Computed values

compound & case & method & remark & result \\
\hline
gas-phase reaction MoO2(NH2)2 → MoO2(NH2) + NH2 & - & ωB97M(2)//PBE0-D3(BJ) & not checked against measurements & bond dissociation energy at 298 K (as an enthalpy) 372.7 kJ mol⁻¹ \\
gas-phase reaction GeMe3(iBu) → GeMe3 + iBu & - & ωB97M-V//PBE0-D3(BJ) & - & bond dissociation energy at 298 K (as an enthalpy) 323.7 kJ mol⁻¹; ΔG$_{r}$ at 298 K and 1 bar 267 kJ mol⁻¹; ΔG$_{r}$ at 500 K and 1 bar 226 kJ mol⁻¹; ΔG$_{r}$ at 700 K and 1 bar 186 kJ mol⁻¹ \\
gas-phase reaction BMe2(NEt2) → BMe(NEt2) + Me & - & r²SCAN-D4//PBE0-D3(BJ) & not checked against measurements & bond dissociation energy at 298 K (as an enthalpy) 393.1 kJ mol⁻¹ \\
gas-phase reaction HfPh(OMe)3 → Hf(OMe)3 + Ph & - & ωB97M(2)//PBE0-D3(BJ) & not checked against measurements & bond dissociation energy at 298 K (as an enthalpy) 368.8 kJ mol⁻¹ \\
the gas-phase reaction GeMe3(OiPr) → GeMe2(OiPr) + Me & - & ωB97M-V//PBE0-D3(BJ) & - & bond dissociation energy at 298 K (as an enthalpy) 333.7 kJ mol⁻¹; ΔG$_{r}$ at 298 K and 1 bar 285 kJ mol⁻¹; ΔG$_{r}$ at 500 K and 1 bar 251 kJ mol⁻¹; ΔG$_{r}$ at 700 K and 1 bar 217 kJ mol⁻¹ \\
gas-phase reaction WF3Cl3 → WF3Cl2 + Cl & - & ωB97M-V//PBE0-D3(BJ) & - & bond dissociation energy at 298 K (as an enthalpy) 239.7 kJ mol⁻¹; ΔG$_{r}$ at 298 K and 1 bar 195 kJ mol⁻¹; ΔG$_{r}$ at 500 K and 1 bar 164 kJ mol⁻¹; ΔG$_{r}$ at 700 K and 1 bar 134 kJ mol⁻¹ \\
gas-phase reaction BCl3(OH2) → BCl3 + H2O & - & r²SCAN-D4//PBE0-D3(BJ) & this method missed its lab check & bond dissociation energy at 298 K (as an enthalpy) 23.3 kJ mol⁻¹ \\
the gas-phase reaction Ge(SiMe3)4 → Ge(SiMe3)3 + SiMe3 & - & ωB97M(2)//PBE0-D3(BJ) & - & bond dissociation energy at 298 K (as an enthalpy) 317.8 kJ mol⁻¹ \\
gas-phase reaction TaF4(NH2) → TaF4 + NH2 & - & ωB97M(2)//PBE0-D3(BJ) & not checked against measurements & bond dissociation energy at 298 K (as an enthalpy) 414.2 kJ mol⁻¹ \\
gas-phase reaction Cr(C2H4)(CO)5 → Cr(C2H4)(CO)4 + CO & - & PBE0-D3(BJ) & this method missed its lab check & bond dissociation energy at 298 K (as an enthalpy) 143.6 kJ mol⁻¹; entropy change of the reaction at 298 K and 1 bar 163 J/(mol K) \\
gas-phase reaction Si(NMe2) → Si + NMe2 & - & CCSD(T)//PBE0-D3(BJ) & not checked against measurements & bond dissociation energy at 298 K (as an enthalpy) 381.7 kJ mol⁻¹ \\
gas-phase reaction ZnCl(NCO) → ZnCl + NCO & - & ωB97M(2)//PBE0-D3(BJ) & not checked against measurements & bond dissociation energy at 298 K (as an enthalpy) 423.4 kJ mol⁻¹ \\
gas-phase reaction Sc(mmp)3 → Sc(mmp)2 + mmp & mmp: 1-methoxy-2-methyl-2-propoxo & ωB97M(2)//PBE0-D3(BJ) & not checked against measurements & bond dissociation energy at 298 K (as an enthalpy) 556.4 kJ mol⁻¹ \\
gas-phase reaction BMe3(AsH3) → BMe3 + AsH3 & - & ωB97M-V//PBE0-D3(BJ) & this method missed its lab check; a ligand is only loosely held & bond dissociation energy at 298 K (as an enthalpy) 3.8 kJ mol⁻¹; ΔG$_{r}$ at 298 K and 1 bar -25 kJ mol⁻¹; ΔG$_{r}$ at 500 K and 1 bar -48 kJ mol⁻¹; ΔG$_{r}$ at 700 K and 1 bar -71 kJ mol⁻¹ \\
gas-phase reaction GaHF2 → GaHF + F & - & ωB97M-V//PBE0-D3(BJ) & not checked against measurements & bond dissociation energy at 298 K (as an enthalpy) 527.7 kJ mol⁻¹; ΔG$_{r}$ at 298 K and 1 bar 486 kJ mol⁻¹; ΔG$_{r}$ at 500 K and 1 bar 457 kJ mol⁻¹; ΔG$_{r}$ at 700 K and 1 bar 429 kJ mol⁻¹ \\
gas-phase reaction Te(OMe)2 → Te(OMe) + OMe & - & CCSD(T)//PBE0-D3(BJ) & not checked against measurements & bond dissociation energy at 298 K (as an enthalpy) 238.4 kJ mol⁻¹ \\
gas-phase reaction NbF5(CO) → NbF5 + CO & - & ωB97M-V//PBE0-D3(BJ) & not checked against measurements & bond dissociation energy at 298 K (as an enthalpy) 30.2 kJ mol⁻¹; ΔG$_{r}$ at 298 K and 1 bar -11 kJ mol⁻¹; ΔG$_{r}$ at 500 K and 1 bar -39 kJ mol⁻¹; ΔG$_{r}$ at 700 K and 1 bar -67 kJ mol⁻¹ \\
gas-phase reaction SnCl3(OMe) → SnCl2(OMe) + Cl & - & ωB97M(2)//PBE0-D3(BJ) & - & bond dissociation energy at 298 K (as an enthalpy) 355.5 kJ mol⁻¹ \\
gas-phase reaction In(NH2)(NMe2)2 → In(NH2)(NMe2) + NMe2 & - & r²SCAN-D4//PBE0-D3(BJ) & not checked against measurements & bond dissociation energy at 298 K (as an enthalpy) 191.3 kJ mol⁻¹ \\
gas-phase reaction Os(PF3)3 → Os(PF3)2 + PF3 & - & ωB97M(2)//PBE0-D3(BJ) & this method missed its lab check; a ground state's spin is unsure & bond dissociation energy at 298 K (as an enthalpy) 203.7 kJ mol⁻¹ \\
gas-phase reaction GeH2(py) → GeH2 + pyridine & py: pyridine & ωB97M-V//PBE0-D3(BJ) & not checked against measurements & bond dissociation energy at 298 K (as an enthalpy) 101.9 kJ mol⁻¹; ΔG$_{r}$ at 298 K and 1 bar 61 kJ mol⁻¹; ΔG$_{r}$ at 500 K and 1 bar 32 kJ mol⁻¹; ΔG$_{r}$ at 700 K and 1 bar 4 kJ mol⁻¹ \\
gas-phase reaction TeCl(NMe2) → TeCl + NMe2 & - & ωB97M(2)//PBE0-D3(BJ) & not checked against measurements; spin-orbit coupling is treated only roughly & bond dissociation energy at 298 K (as an enthalpy) 204.2 kJ mol⁻¹ \\
gas-phase reaction Sn(SMe)4 → Sn(SMe)3 + SMe & - & CCSD(T)//PBE0-D3(BJ) & not checked against measurements & bond dissociation energy at 298 K (as an enthalpy) 274.6 kJ mol⁻¹ \\
gas-phase reaction AgCl(NMe3) → AgCl + NMe3 & - & ωB97M(2)//PBE0-D3(BJ) & not checked against measurements & bond dissociation energy at 298 K (as an enthalpy) 139.2 kJ mol⁻¹ \\
gas-phase reaction YCl3(CO) → YCl3 + CO & - & ωB97M-V//PBE0-D3(BJ) & not checked against measurements & bond dissociation energy at 298 K (as an enthalpy) 55.9 kJ mol⁻¹; ΔG$_{r}$ at 298 K and 1 bar 18 kJ mol⁻¹; ΔG$_{r}$ at 500 K and 1 bar -9 kJ mol⁻¹; ΔG$_{r}$ at 700 K and 1 bar -36 kJ mol⁻¹ \\
gas-phase reaction Ti(NMe2)3(O2CH) → Ti(NMe2)3 + O2CH & - & ωB97M-V//PBE0-D3(BJ) & not checked against measurements & bond dissociation energy at 298 K (as an enthalpy) 476.8 kJ mol⁻¹; ΔG$_{r}$ at 298 K and 1 bar 422 kJ mol⁻¹; ΔG$_{r}$ at 500 K and 1 bar 384 kJ mol⁻¹; ΔG$_{r}$ at 700 K and 1 bar 347 kJ mol⁻¹ \\
the gas-phase reaction Se(NMe2) → Se + NMe2 & - & ωB97M(2)//PBE0-D3(BJ) & not checked against measurements & bond dissociation energy at 298 K (as an enthalpy) 250.6 kJ mol⁻¹ \\
the gas-phase reaction SnCl3(NEt2) → SnCl2(NEt2) + Cl & - & PBE0-D3(BJ) & - & bond dissociation energy at 298 K (as an enthalpy) 318.9 kJ mol⁻¹; entropy change of the reaction at 298 K and 1 bar 147 J/(mol K) \\
gas-phase reaction SiH3(hmds) → SiH3 + hmds & hmds: bis(trimethylsilyl)amido & CCSD(T)//PBE0-D3(BJ) & not checked against measurements & bond dissociation energy at 298 K (as an enthalpy) 450.7 kJ mol⁻¹ \\
gas-phase reaction Y(dmap)3 → Y(dmap)2 + dmap & dmap: 1-dimethylamino-2-propoxo & PBE0-D3(BJ) & not checked against measurements; the functionals disagree widely & bond dissociation energy at 298 K (as an enthalpy) 504.4 kJ mol⁻¹; entropy change of the reaction at 298 K and 1 bar 222 J/(mol K) \\
the gas-phase reaction Hf(CH2Ph)Cl3 → HfCl3 + CH2Ph & - & CCSD(T)//PBE0-D3(BJ) & not checked against measurements & bond dissociation energy at 298 K (as an enthalpy) 284.9 kJ mol⁻¹ \\
gas-phase reaction InH3(OMe2) → InH3 + Me2O & - & PBE0-D3(BJ) & this method missed its lab check & bond dissociation energy at 298 K (as an enthalpy) 52.3 kJ mol⁻¹; entropy change of the reaction at 298 K and 1 bar 122 J/(mol K) \\